Simulation summary

transition-state theory on r2SCAN+rVV10 gives tricarbonyl(trimethylenemethane)ruthenium adsorbed on a full inhibitor layer of butylphosphonic acid (bound by BuPO3H2 + OH* → PC4H10O3* + H2O; 5.4 per nm²) on amorphous Al$_2$O$_3$ surface with an OH density of 7.2 nm⁻² (1.11 nm² cell, gas at 10 Pa) (remark: not checked against measurements; one patch of a glass that a learned potential made; the reference layer relaxed to a lower form; the slab has a lower form; with estimated vibrations) a log10 of the fractional coverage of physisorbed or chemisorbed intact molecules in equilibrium with the gas at 250 °C, not counting reactions of -9.0.
transition-state theory on ωB97M-V//r2SCAN+rVV10 gives tetrakis(tert-butoxo)hafnium adsorbed on a full inhibitor layer of acetylacetone (enol) (bound by Hacac + OH* → C5H7O2* + H2O; 3.3 per nm²), less one molecule per cell, on amorphous HfO$_2$ surface with an OH density of 6.7 nm⁻² (1.19 nm² cell, gas at 10 Pa) (remark: not checked against measurements; crowded by its periodic images; one patch of a glass that a learned potential made; with estimated vibrations) a log10 of the fractional coverage of physisorbed or chemisorbed intact molecules in equilibrium with the gas at 250 °C, not counting reactions of -7.7.
transition-state theory on ωB97M-V//r2SCAN+rVV10 gives TaCl5 adsorbed on amorphous SiO$_2$ surface with an OH density of 4.1 nm⁻² (1.45 nm² cell, gas at 10 Pa) (remark: not checked against measurements; one patch of a glass that a learned potential made; the slab has a lower form) a log10 of the fractional coverage of physisorbed or chemisorbed intact molecules in equilibrium with the gas at 250 °C, not counting reactions of -2.4.
transition-state theory on optB88-vdW//r2SCAN+rVV10 gives chlorotrimethylsilane adsorbed on a-Si$_3$N$_4$ with 4.3 NH$_2$/nm² and 4.3 NH/nm² (1.16 nm² cell, gas at 10 Pa) (remark: not checked against measurements; one patch of a glass that a learned potential made; the slab has a lower form) a log10 of the fractional coverage of physisorbed or chemisorbed intact molecules in equilibrium with the gas at 250 °C, not counting reactions of -6.4.
transition-state theory on optB88-vdW//r2SCAN+rVV10 gives 1,3-diisopropylimidazol-2-ylidene adsorbed on bare Ru(0001) surface (1.01 nm² cell, gas at 10 Pa) (remark: not checked against measurements; crowded by its periodic images) a log10 of the fractional coverage of physisorbed or chemisorbed intact molecules in equilibrium with the gas at 250 °C, not counting reactions of 0.0.
transition-state theory on r2SCAN+rVV10 gives HfI4 adsorbed on a full inhibitor layer of 3-hexyne (bound by hexyne → C6H9* + ½ H2; 3.4 per nm²), less one molecule per cell, on bare W(110) surface (1.48 nm² cell, gas at 10 Pa) (remark: not checked against measurements; with estimated vibrations) a log10 of the fractional coverage of physisorbed or chemisorbed intact molecules in equilibrium with the gas at 250 °C, not counting reactions of -7.0.
transition-state theory on r2SCAN+rVV10 predicts that Ge2H6 adsorbed on Si(100)-(2×1), with one H on each dimer atom (1.18 nm² cell, gas at 10 Pa) (remark: not checked against measurements) has a log10 of the fractional coverage of physisorbed or chemisorbed intact molecules in equilibrium with the gas at 250 °C, not counting reactions of -9.2.
transition-state theory on optB88-vdW//r2SCAN+rVV10 predicts that tricarbonyl(trimethylenemethane)ruthenium adsorbed on amorphous Ta$_2$O$_5$ surface with an OH density of 4.7 nm⁻² (1.27 nm² cell, gas at 10 Pa) (remark: not checked against measurements; one patch of a glass that a learned potential made; the slab has a lower form) has a log10 of the fractional coverage of physisorbed or chemisorbed intact molecules in equilibrium with the gas at 250 °C, not counting reactions of -4.2.
transition-state theory on optB88-vdW//r2SCAN+rVV10 predicts that MoCl5 adsorbed on a full inhibitor layer of butanethiol (bound by BuSH → C4H9S* + ½ H2; 5.6 per nm²) on clean (100)-oriented TiN surface (1.78 nm² cell, gas at 10 Pa) (remark: not checked against measurements; the adsorbed precursor is ionized, so this holds only at about one per cell; the reference layer relaxed to a lower form; with estimated vibrations) has a log10 of the fractional coverage of physisorbed or chemisorbed intact molecules in equilibrium with the gas at 400 °C, not counting reactions of -6.3.
transition-state theory on rev-vdW-DF2//r2SCAN+rVV10 gives trimethoxy(propyl)silane adsorbed on bare Cu(111) surface (1.48 nm² cell, gas at 10 Pa) (remark: this method missed its lab check on desorption) a log10 of the fractional coverage of physisorbed or chemisorbed intact molecules in equilibrium with the gas at 250 °C, not counting reactions of -6.6.
transition-state theory on optB88-vdW//r2SCAN+rVV10 gives MoCl5 adsorbed on bare Ta(110) surface (1.23 nm² cell, gas at 10 Pa) (remark: not checked against measurements; a lower, reacted state exists) a log10 of the fractional coverage of physisorbed or chemisorbed intact molecules in equilibrium with the gas at 250 °C, not counting reactions of 0.0.
transition-state theory on rev-vdW-DF2//r2SCAN+rVV10 gives bis(ethylcyclopentadienyl)ruthenium adsorbed on a full inhibitor layer of (dimethylamino)trimethylsilane (bound by SiMe3(NMe2) → SiC5H14N* + ½ H2; 2.0 per nm²) on bare Mo(110) (1.54 nm² cell, gas at 10 Pa) (remark: not checked against measurements; the adsorbed precursor has a lower state, perhaps behind a barrier; with estimated vibrations) a log10 of the fractional coverage of physisorbed or chemisorbed intact molecules in equilibrium with the gas at 250 °C, not counting reactions of -8.8.